Simulation summary

InGaZnO4 (P2/m), vacancy of In, Ga and Zn ordered in rows, charge -2, spin 1/2, on the In site with 6 O at a mean 2.19 Å, about Cs symmetry, nucleus: O with 1 Zn at 2.02 Å and 2 In at 2.23 Å, with the most spin by r2SCAN on HSE06 geometries => quadrupole coupling eQVzz/h of ¹⁷O -12.0 MHz, net spin on the atom (in its Voronoi cell) 0.787 electrons
beta-gallium(III) oxide, oxygen self-interstitial neighboring an aluminum-for-gallium substitution, charge -1, spin 1/2, on the Ga site with 6 O at a mean 2.00 Å, about C1 symmetry, nucleus: Ga with 6 O at 1.93 to 2.19 Å, 2.49 Å from the atom with the most spin by HSE06 (remark: this charge is never the stable one; the isotropic part lacks core polarization) => principal ⁶⁹Ga hyperfine value (smallest in size) -37.0 MHz, principal ⁶⁹Ga hyperfine value (middle in size) -37.8 MHz, principal ⁶⁹Ga hyperfine value (largest in size) -40.7 MHz
amorphous SiO2 with 4.1 OH per nm², MoCl5 adsorbed on a full inhibitor layer of butyltrihydroxysilane (bound by Si(nBu)(OH)3 + H* → SiC4H11O2* + H2O; 2.8 per nm²), 1.45 nm² cell by transition-state theory on HSE06-D3(BJ)//r2SCAN+rVV10 (remark: not checked against measurements; one patch of a glass that a learned potential made; the slab has a lower form; with estimated vibrations) => Arrhenius activation energy of molecular desorption (400 °C) 1.13 eV, log10 of the rate constant of molecular desorption in s⁻¹ (250 °C) 6.6, log10 of the rate constant of molecular desorption in s⁻¹ (400 °C) 9.0, log10 of the rate constant of molecular desorption in s⁻¹ (550 °C) 10.5
Si(100)-(2×1), with one F on each dimer atom, Cl atom (in BCl2; bonded to B; one of 2 alike) of reacted BCl3 (split into BCl2F (with F from the slab, with no bond to the surface) and Cl (on Si)), coverage 0.85 per nm² by r2SCAN ΔSCF on r2SCAN+rVV10 geometries (remark: not checked against measurements; other products may be lower) => core-level Cl 2p3/2 binding-energy shift (relative to Cl bonded to B in gaseous BCl3) -0.79 eV, initial-state part of the Cl 2p3/2 shift (relative to Cl bonded to B in gaseous BCl3) 0.12 eV, final-state (screening) part of the Cl 2p3/2 shift (relative to Cl bonded to B in gaseous BCl3) -0.91 eV
β-silicon nitride (P6₃/m), interstitial platinum atom, spin-polarized, total moment 0 μB at charge state 0 and 1 μB at charge state -1 by DD-r2SCAN (remark: one charge is never the lowest (negative U); from an extrapolated curve; such barriers missed their lab check, and real ones can be far lower) => classical capture barrier from the configuration-coordinate curves (electron capture at charge 0) 0.26 eV
Si dangling bond (backed by three Si) near the interface of HfO2/SiO2 on Si(001) (model 2), 0.6 Å into the Si from interface 1, the upper (001) face of Si against SiO2, total charge 0, reaction: Si• + H2 → Si-H + H by LC-ωPBE + transition-state theory with a kT/h prefactor (remark: one path at one site in one model; the same calculation in HSE06 missed its lab check) => log10 of the zero-point-corrected forward rate per second (at 125 °C) 0.9, log10 of the zero-point-corrected forward rate per second (at 400 °C) 6.0
bare TiN(100), reaction Ru(EtCp)(dmpd) → Ru(dmpd)* + EtCp* (Ru(EtCp)(dmpd) = (2,4-dimethylpentadienyl)(ethylcyclopentadienyl)ruthenium) at a full inhibitor layer of butanal (bound by butanal → C4H7O* + ½ H2; 5.6 per nm²), less one molecule per cell,, 1.78 nm² cell by r2SCAN+rVV10 (remark: not checked against measurements; a structure isn't fully relaxed; a surface atom is drawn up, over an unknown barrier; from a constrained structure, not a true saddle; its electronic state is in doubt) => transition-state energy (relative to the separated reactants) 6.10 eV, activation barrier (from the adsorbed state) 6.90 eV, shift of the transition-state energy by the inhibitor (inhibited less uninhibited surface, each at its best site) 5.83 eV
SiClOC(CH3)(CHC(CH3)(O)) adsorbed on Ni/Si-terminated NiSi(010) (axes b < a < c) by rev-vdW-DF2 => net Bader charge on the adsorbate -1.81 e, work function change on adsorption (one adsorbate per 1.16 nm²) -0.43 eV, highest harmonic wavenumber of the adsorbate 3035 cm-1
NiO adsorbed on the Ni (111) facet by RPBE//rev-vdW-DF2 (remark: the same calculation in rev-vdW-DF2 missed its lab check) => adsorption energy (negative if bound) -3.14 eV, formation energy (against Ni(s), H2O(g) and H2(g)) 1.63 eV
a-GaZnO (Ga:Zn = 1:5), O atom (bonded to 4 Zn; 2.61 Å from the defect) at an O vacancy holding one H (charge -1; as H on metal; the missing O was bonded to 2 Ga and 1 Zn; nearest metals Ga at 1.7 Å, Zn at 1.8 Å, Ga at 2.5 Å, Zn at 3.1 Å and Zn at 3.3 Å) by HSE06 on r2SCAN geometries (remark: such values missed their lab check; a learned potential made the glass; metals trap two of the electrons, and in HSE06 such forms are almost never as stable as charge +1; the sign means little, as η is near 1) => quadrupole coupling C_Q of ¹⁷O -1.74 MHz
amorphous In-Ga-Zn-O (In:Ga:Zn = 1:3:2), O atom (bonded to 1 Ga and 2 Zn; 3.27 Å from the defect) at interstitial H (charge -1; as H on metal; nearest metals Zn at 1.6 Å, In at 2.1 Å, Ga at 2.4 Å, Ga at 3.1 Å and Ga at 3.2 Å) by r²SCAN (remark: such values missed their lab check; a learned potential made the glass; usually not the lowest form at this charge; includes a lasting rearrangement of the glass) => quadrupole coupling C_Q of ¹⁷O 4.40 MHz, field-gradient asymmetry η 0.47
an isolated pair of neutral Pd and Sb atoms, lowest electronic state found, head-on collision, by centre-of-mass energy by scalar-relativistic ωB97M-V (remark: not checked against measurements) => distance of closest approach (at 1000 eV) 0.716 Å, distance of closest approach (at 3000 eV) 0.517 Å
4H-silicon carbide (P6₃mc), osmium-for-silicon substitution, quasi-cubic Si site, spin moment 2 μB in charge state +2 and 1 μB in charge state +1 by DD-r2SCAN (remark: such values missed their lab check) => vertical emission energy if radiative (electron capture at charge +2) 2.74 eV, vertical photoionization energy (electron release from charge +1) 3.25 eV, vertical emission energy if radiative (hole capture at charge +1) 0.25 eV, vertical photoionization energy (hole release from charge +2) 0.76 eV
Ru (0001), bare, AlCl3 adsorbed, 1.01 nm² of surface per supercell by transition-state theory on rev-vdW-DF2//r2SCAN+rVV10 (remark: this method missed its lab check on desorption) => Arrhenius activation energy of molecular desorption (250 °C) 2.18 eV, log10 of the rate constant of molecular desorption in s⁻¹ (150 °C) -9.6, log10 of the rate constant of molecular desorption in s⁻¹ (250 °C) -4.6, log10 of the rate constant of molecular desorption in s⁻¹ (350 °C) -1.2, log10 of the rate constant of molecular desorption in s⁻¹ (450 °C) 1.2
bare Mo(110), surface Mo atom (bonded to 10 Mo, and to O and C of the adsorbate; level with the adsorbate-free surface's top heavy atom; one of 4 alike) beside the adsorbed product of the step Ru(dmbd)(CO)3 → Ru(dmbd)(CO)2* + CO* (dmbd = 2,3-dimethylbutadiene), coverage 0.89 per nm² by r2SCAN+rVV10 (remark: the product may have lower forms) => shortest bond length Mo-Mo 2.67 Å, longest bond length Mo-Mo 3.15 Å, bond length Mo-O (to the adsorbate) 2.18 Å, bond length Mo-C (to the adsorbate) 2.20 Å
A-type lanthana, oxygen vacancy, charge -2, spin 1, on the O site with 4 La at a mean 2.39 Å, about C3v symmetry, nucleus: La with 6 O at 2.37 to 2.85 Å, 3.75 Å from the atom with the most spin, mean of 3 alike by DD-PBE0 on HSE06 geometries (remark: hardly checked against measurements for such a metal; the orbital term is left out, and may be large; the isotropic part lacks core polarization) => isotropic ¹³⁹La hyperfine coupling a 26.1 MHz, axial ¹³⁹La hyperfine coupling b (A∥ = a + 2b) -7.12 MHz
the gas-phase ligand exchange SiCl(CH3)3 + AlH3 → SiH(CH3)3 + AlH2Cl by r2SCAN-D4//ωB97X-D3(BJ) (remark: not checked against measurements) => activation enthalpy at 298 K (from separated reactants, singlet path) -2.8 kJ/mol
m-HfO₂ (1̄01) slab in vacuum (P21/c, 8 cation layers), HF adsorbed on both faces, 1 per 35 Å² on each by one-shot HSE06 on r2SCAN+rVV10 orbitals and geometries (remark: not checked against measurements; sensitive to the arrangement of H; the k-mesh can miss a band edge) => ionisation energy (mean of both faces) 8.43 eV, electron affinity (mean of both faces) 2.52 eV, calculated band gap (counting any surface states) 5.9 eV
reaction Ni(iPr-amd)2* → Ni(iPr-amd)* + iPr-amd* on Al/Ni-terminated NiAl(110) precovered with 0.6 iPr-amd per nm², 1.64 nm² cell, iPr-amd: N,N'-diisopropylacetamidinate by rev-vdW-DF2 (remark: this method missed its lab check on clean surfaces' barriers; the barrier may be far too high, as the top wasn't joined to the reactant; no saddle, as the path falls straight to the products) => energy of the proposed path's top above the adsorbed reactant 0.29 eV
gas-phase reaction TiMe4 + H2O → TiMe3(OH) + CH4 by CCSD(T)//PBE0-D3(BJ) (remark: not checked against measurements) => reaction enthalpy at 298 K -181.2 kJ/mol
potassium hexaboride (KB₆) (Pm3̄m), r2SCAN-relaxed structure by HSE06 + Boltzmann transport with a constant mean free path (remark: the same calculation in r2SCAN missed its lab check) => ordinary weak-field Hall coefficient at 295 K (negative if electron-like) 3.41 ×10⁻¹⁰ m³/C
Pt(CO)₂ dissociation into Pt(CO) and CO on the Si-terminated (011) surface of PtSi (lattice axes b < a < c) by rev-vdW-DF2 (remark: this method puts whole depositions too far uphill) => reaction energy (each species adsorbed separately) 0.31 eV
amorphous In-Ga-Zn-O (In:Ga:Zn = 1:1:2), O atom (bonded to 2 In and 1 Ga; 3.02 Å from the defect) at interstitial H (charge -1; as a hydroxyl; nearest metals Zn at 2.5 Å, Zn at 2.6 Å, Ga at 2.9 Å, In at 3.4 Å and Ga at 3.5 Å) by LAK on r2SCAN geometries (remark: such values missed their lab check; a learned potential made the glass; metals trap two of the electrons, and in HSE06 such forms are almost never as stable as charge +1) => quadrupole coupling C_Q of ¹⁷O 5.28 MHz
GaN (101̄0) surface, otherwise clean, reaction H* + H* → H2(g) (recombinative desorption) at two bonded surface atoms (Ga-H and N-H), slab model with a 1.32 nm² lateral cell by rev-vdW-DF2//r2SCAN+rVV10 (remark: not checked against measurements) => reaction energy (to the separated products) 1.75 eV, reaction energy (to the adsorbed products, before desorption) 1.64 eV, desorption energy of the gaseous product 0.11 eV
CF₂⁻ + I dissociation channel of electron attachment to an isolated CF₂I molecule by PBE0-D3(BJ)//ωB97X-D3(BJ) (remark: not checked against measurements) => thermochemical threshold energy at 0 K 0.78 eV
Bi adatom on free-standing 1H-WSe₂ monolayer with a WSe_3 vacancy cut from the upper face, one W removed with three of its Se neighbours, relaxed adsorption geometry, approach from above, periodic sheet of 77 atoms by r2SCAN+rVV10 => highest filled level relative to the vacuum (on the atom's side) -4.90 eV, lowest empty level relative to the vacuum (on the atom's side) -4.52 eV
gas-phase dissociation AlCl2(NMe2)⁺ → AlCl(NMe2) + Cl⁺ by ωB97M-V//ωB97X-D3(BJ) (remark: not checked against measurements) => dissociation energy at 0 K 9.77 eV
subsurface Cl_i beneath Al/Rh-terminated RhAl(110), 1.3 chlorine atoms per nm², in the most stable of the sites lying 2.15 to 4.3 Å under the surface by rev-vdW-DF2 (remark: this method missed its lab check on pure metals) => absorption energy (Cl taken from gaseous HCl minus ½ H2, negative if exothermic) 6.84 eV, energy relative to Cl on the surface 8.06 eV
W₈₀O₂₀ (amorphous), formed by rapid cooling of the melt by LDA on PBEsol geometries (remark: a learned potential made the glass) => density of states at the Fermi level 0.61 states/(eV atom)
NH₃ on Co/Si-terminated CoSi₂(110) by optB88-vdW//rev-vdW-DF2 (remark: the same calculation in rev-vdW-DF2 missed its lab check on binding energies) => harmonic free energy of adsorption at 10 Pa (200 °C) 0.09 eV, harmonic free energy of adsorption at 10 Pa (300 °C) 0.31 eV, harmonic free energy of adsorption at 10 Pa (400 °C) 0.53 eV
silicon adlayer on silicon-terminated Mo₅Si₃(110), slab area 1.01 × 10⁻¹⁴ cm² per cell by rev-vdW-DF2 (remark: not checked against measurements; at best metastable in rev-vdW-DF2; lies above a mixture of thinner and denser layers in rev-vdW-DF2) => mean formation energy per adsorbate (15.9 per nm², against SiH4(g) and H2(g)) -0.11 eV
parallel heterobilayer of ZrS₂ on GaSe with AbbA BcA stacking, stacking sequence read from the bottom up, capital letters denote anions, lattice-matched by strain by rev-vdW-DF2 (remark: not checked against measurements) => calculated band gap 0.6 eV